Computed values

At the DFT-r2SCAN level, the polar Pca2₁ phase of ZrO2 with 3.12 cat.% In and 3.12 cat.% Nb (unstressed, a single quasi-random Zr30InNbO64 supercell, uniform P reversal in which polar and spacer layers trade places) (remark: not checked against measurements) shows a ΔE(reversed − initial), same dopant site occupancy of -0.3 meV per formula unit and a spontaneous polarisation along c, taken as half the switched charge of 51.3 μC cm⁻². According to DFT (LDA), Pca2₁ HfO2 with 3.12% Gd on cation sites and 1.56% F on anion sites (unstressed, a single quasi-random Hf31GdO63F supercell, uniform P reversal in which polar and spacer layers trade places) (remark: not checked against measurements) has a ΔE(reversed − initial), same dopant site occupancy of 16.5 meV per formula unit and a spontaneous polarisation along c, taken as half the switched charge of 55.3 μC cm⁻². At the DFT-PBEsol level, Pca2₁ Hf0.5Zr0.5O2 with 6.25% V on cation sites and 3.12% N on anion sites (unstressed, a single quasi-random Hf15Zr15V2O62N2 supercell, uniform P reversal in which polar and spacer layers trade places) (remark: not checked against measurements) shows a ΔE(reversed − initial), same dopant site occupancy of 15.0 meV per formula unit and a spontaneous polarisation along c, taken as half the switched charge of 48.1 μC cm⁻². At the DFT (LDA) level, Ge-doped, O-deficient polar orthorhombic Pca2_1 Hf0.5Zr0.5O2 with Ge on 3.12% of cation sites and uncompensated vacancies on 1.56% of O sites (unstressed, a single quasi-random Zr16Hf15GeO63 supercell, uniform P reversal in which polar and spacer layers trade places) (remark: not checked against measurements) shows a ΔE(reversed − initial), same dopant site occupancy of 18.7 meV per formula unit and a spontaneous polarisation along c, taken as half the switched charge of 52.2 μC cm⁻². According to DFT (LDA), wurtzite Al0.75Sc0.25N alloyed with La at 8.33% of the cation sites ((0001) thin film, in-plane biaxial strain -2%, one Al32Sc12La4N48 quasirandom supercell, homogeneous ferroelectric switching along the path through the planar h-BN-like configuration) (remark: not checked against measurements) has a ΔE(reversed − initial), same dopant site occupancy of 19.9 meV per formula unit and a spontaneous polarisation along c, taken as half the switched charge of 122.2 μC cm⁻². According to DFT-PBEsol, polar orthorhombic (Pca21) HfO2 with Dy on 6.25% of the cation sites and compensating vacancies on 1.56% of the O sites (stress-free, one quasi-random Hf30Dy2O63 cell, uniform polarization reversal with the polar and spacer layers swapping roles) (remark: not checked against measurements) has a ΔE(reversed − initial), same dopant site occupancy of 16.9 meV per formula unit and a spontaneous polarisation along c, taken as half the switched charge of 49.2 μC cm⁻². According to DFT (LDA), Pca2_1 Hf0.5Zr0.5O2:Y with 6.25% Y on the cation sublattice and 1.56% compensating plus 1.56% uncompensated V_O on the O sublattice (zero stress, one Hf15Zr15Y2O62 SQS supercell, coherent switching path through the t-phase) (remark: not checked against measurements) has a ΔE(reversed − initial), same dopant site occupancy of 12.6 meV per formula unit and a spontaneous polarisation along c, taken as half the switched charge of 50.3 μC cm⁻². According to DFT-r2SCAN, the polar Pca2₁ phase of ZrO2 with 3.12 cat.% Ca and 6.25 cat.% Ta (unstressed, a single quasi-random Zr29Ta2CaO64 supercell, uniform P reversal in which polar and spacer layers trade places) (remark: not checked against measurements) has a ΔE(reversed − initial), same dopant site occupancy of 0.1 meV per formula unit and a spontaneous polarisation along c, taken as half the switched charge of 51.7 μC cm⁻². According to r2SCAN+rVV10, polar orthorhombic (Pca21) HfO2 with Mg on 3.12% of the cation sites and compensating vacancies on 1.56% of the O sites ((111) film at +3% biaxial strain, one quasi-random Hf31MgO63 cell, uniform polarization reversal with the polar and spacer layers swapping roles) (remark: not checked against measurements) has a ΔE(reversed − initial), same dopant site occupancy of 8.7 meV per formula unit, a spontaneous polarisation along c, taken as half the switched charge of 41.6 μC cm⁻² and a projection of the spontaneous electric polarisation onto the film normal of 23.4 μC cm⁻². At the r2SCAN+rVV10 level, titanium-doped ZrO2 in the polar Pca2_1 phase, Ti on 6.25% of cation sites (biaxially strained (+1%) (001) film, single Zr30Ti2O64 SQS, coherent polarization reversal by exchange of the polar and nonpolar spacer layers) (remark: not checked against measurements) shows a ΔE(reversed − initial), same dopant site occupancy of 0.0 meV per formula unit and a spontaneous polarisation along c, taken as half the switched charge of 46.7 μC cm⁻². At the DFT-r2SCAN level, the polar Pca2₁ phase of ZrO2 with 12.5 cat.% Sc and 12.5 cat.% Ta (unstressed, a single quasi-random Zr24Sc4Ta4O64 supercell, uniform P reversal in which polar and spacer layers trade places) (remark: not checked against measurements) shows a ΔE(reversed − initial), same dopant site occupancy of 2.5 meV per formula unit and a spontaneous polarisation along c, taken as half the switched charge of 51.8 μC cm⁻². According to DFT (LDA), polar orthorhombic (Pca21) ZrO2 with Y on 6.25% of the cation sites and compensating vacancies on 1.56% of the O sites (biaxially strained (+2%) (001) film, single Zr30Y2O63 SQS, coherent polarization reversal by exchange of the polar and nonpolar spacer layers) (remark: not checked against measurements) has a ΔE(reversed − initial), same dopant site occupancy of 11.3 meV per formula unit and a spontaneous polarisation along c, taken as half the switched charge of 45.0 μC cm⁻². At the r2SCAN+rVV10 level, O-deficient orthorhombic Pca2_1 Hf0.75Zr0.25O2 with uncompensated vacancies on 1.56% of the O sites (unstressed, a single quasi-random Hf24Zr8O63 supercell, uniform P reversal in which polar and spacer layers trade places) (remark: not checked against measurements) shows a ΔE(reversed − initial), same dopant site occupancy of 7.8 meV per formula unit and a spontaneous polarisation along c, taken as half the switched charge of 54.3 μC cm⁻². At the DFT (LDA) level, germanium-doped Hf0.5Zr0.5O2 in the polar Pca2_1 phase, Ge on 9.38% of cation sites (unstressed, a single quasi-random Zr15Hf14Ge3O64 supercell, uniform P reversal in which polar and spacer layers trade places) (remark: not checked against measurements) shows a ΔE(reversed − initial), same dopant site occupancy of -0.6 meV per formula unit and a spontaneous polarisation along c, taken as half the switched charge of 43.9 μC cm⁻². At the DFT (LDA) level, titanium-doped Hf0.5Zr0.5O2 in the polar Pca2_1 phase, Ti on 6.25% of cation sites (biaxially strained (+3%) (111) film, single Hf15Zr15Ti2O64 SQS, coherent polarization reversal by exchange of the polar and nonpolar spacer layers) (remark: not checked against measurements) shows a ΔE(reversed − initial), same dopant site occupancy of 0.0 meV per formula unit and a spontaneous polarisation along c, taken as half the switched charge of 44.4 μC cm⁻². At the DFT-PBEsol level, cerium-doped HfO2 in the polar Pca2_1 phase, Ce on 6.25% of cation sites (biaxially strained (0%) (111) film, single Hf30Ce2O64 SQS, coherent polarization reversal by exchange of the polar and nonpolar spacer layers) (remark: not checked against measurements) shows a ΔE(reversed − initial), same dopant site occupancy of 0.0 meV per formula unit and a spontaneous polarisation along c, taken as half the switched charge of 51.6 μC cm⁻². At the DFT (LDA) level, the polar Pca2₁ phase of Hf0.5Zr0.5O2 with 12.5 cat.% Lu and 12.5 cat.% Ta (unstressed, a single quasi-random Hf12Zr12Lu4Ta4O64 supercell, uniform P reversal in which polar and spacer layers trade places) (remark: not checked against measurements) shows a ΔE(reversed − initial), same dopant site occupancy of -5.3 meV per formula unit and a spontaneous polarisation along c, taken as half the switched charge of 56.6 μC cm⁻². At the DFT-PBEsol level, boron-doped wurtzite AlN, 25% of cation sites, column-ordered along the c direction (stress-free Al36B12N48 supercell, coherent polarization reversal via the layered hexagonal structure) (remark: not checked against measurements) shows a ΔE(reversed − initial), same dopant site occupancy of 0.0 meV per formula unit. According to r2SCAN+rVV10, polar orthorhombic (Pca21) Hf0.25Zr0.75O2 with Ce on 6.25% of the cation sites (stress-free, one quasi-random Zr23Hf7Ce2O64 cell, uniform polarization reversal with the polar and spacer layers swapping roles) (remark: not checked against measurements) has a ΔE(reversed − initial), same dopant site occupancy of -1.2 meV per formula unit and a spontaneous polarisation along c, taken as half the switched charge of 51.3 μC cm⁻². At the DFT-r2SCAN level, polar orthorhombic (Pca21) Hf0.5Zr0.5O2 with Al on 6.25% of the cation sites and compensating vacancies on 1.56% of the O sites (biaxially strained (+1%) (111) film, single Hf15Zr15Al2O63 SQS, coherent polarization reversal by exchange of the polar and nonpolar spacer layers) (remark: not checked against measurements) shows a ΔE(reversed − initial), same dopant site occupancy of 23.4 meV per formula unit and a spontaneous polarisation along c, taken as half the switched charge of 37.9 μC cm⁻². At the DFT-PBEsol level, orthorhombic Pca2_1 Hf0.5Zr0.5O2 with Al and Y on 3.12% and 3.12% of the cation sites and compensating V_O on 1.56% of the O sites (unstressed, a single quasi-random Hf15Zr15AlYO63 supercell, uniform P reversal in which polar and spacer layers trade places) (remark: not checked against measurements) shows a ΔE(reversed − initial), same dopant site occupancy of 21.9 meV per formula unit and a spontaneous polarisation along c, taken as half the switched charge of 47.1 μC cm⁻². At the DFT-r2SCAN level, polar orthorhombic (Pca21) ZrO2 with Lu on 6.25% of the cation sites and Nb on 6.25% of the cation sites (stress-free, one quasi-random Zr28Lu2Nb2O64 cell, uniform polarization reversal with the polar and spacer layers swapping roles) (remark: not checked against measurements) shows a ΔE(reversed − initial), same dopant site occupancy of -1.0 meV per formula unit and a spontaneous polarisation along c, taken as half the switched charge of 51.6 μC cm⁻². According to r2SCAN+rVV10, orthorhombic Pca2_1 HfO2 with Y and Ce on 6.25% and 3.12% of the cation sites and compensating V_O on 1.56% of the O sites (unstressed, a single quasi-random Hf29Y2CeO63 supercell, uniform P reversal in which polar and spacer layers trade places) (remark: not checked against measurements) has a ΔE(reversed − initial), same dopant site occupancy of 21.2 meV per formula unit and a spontaneous polarisation along c, taken as half the switched charge of 46.6 μC cm⁻². At the r2SCAN+rVV10 level, the polar Pca2₁ phase of ZrO2 with 3.12 cat.% Gd and 3.12 cat.% Nb (unstressed, a single quasi-random Zr30GdNbO64 supercell, uniform P reversal in which polar and spacer layers trade places) (remark: not checked against measurements) shows a ΔE(reversed − initial), same dopant site occupancy of 0.3 meV per formula unit and a spontaneous polarisation along c, taken as half the switched charge of 53.4 μC cm⁻².